Computed values

Calculations on Ba3Al2Si4 [C2/m] with r²SCAN yield an avg. Bader vol. (Ba) of 27.6 Å³, an avg. Bader vol. (Al) of 10.4 Å³ and an avg. Bader vol. (Si) of 33.0 Å³. Calculations on PdCu4Ga4 [I4/mmm] with r²SCAN yield a Cu quadrupolar coupling constant CQ (absolute value) of 11.3 MHz, a highest NQR transition frequency for Cu of 6.28 MHz, a Ga-site Vzz of 1.49 ×10²¹ V/m², an asymmetry parameter η of the Ga EFG tensor of 0.94, a Ga quadrupolar coupling constant CQ (absolute value) of 6.14 MHz and a highest NQR transition frequency for Ga of 3.50 MHz. Calculations on La2Ru5B4 [Fmmm] with r²SCAN yield a worst-axis resistivity scaling figure of merit ρ0 × λ of 19.2 ×10⁻¹⁶ Ω m². With r²SCAN, we obtain for Sr3YAg4 [P4/mmm] a free-carrier plasma energy without interband screening of 4.65 eV, a minimum unscreened plasma energy over polarizations of 4.24 eV, a lowest volume plasmon energy Ep of 10.30 eV, a −ε′/ε″ (633 nm) of 0.02, a solar absorptance αs (opaque) of 40 % and a luminous transmittance of a 10 nm thick film of 45 %. Calculations on InAsTe3 [P2_1/m] with HSE06+SOC yield an average electron effective mass of 0.19 m0. Calculations on Ba2MoO5 [I4mm] with r²SCAN yield a Ba-site Vzz of 5.41 ×10²¹ V/m², an asymmetry parameter η of the Ba EFG tensor of 0.82, a Ba quadrupolar coupling constant CQ (absolute value) of 30.9 MHz, a highest NQR transition frequency for Ba of 17.1 MHz, a Mo-site Vzz of 17.0 ×10²¹ V/m² and an asymmetry parameter η of the Mo EFG tensor of 0.00. With r²SCAN, we obtain for La3Ni2Cu9 [Immm] a density of electronic states at εF of 0.40 per eV per atom. Calculations on Ba2PtAuZn6 [Fm-3m] with r²SCAN yield a V/N of 23.8 Å3/atom.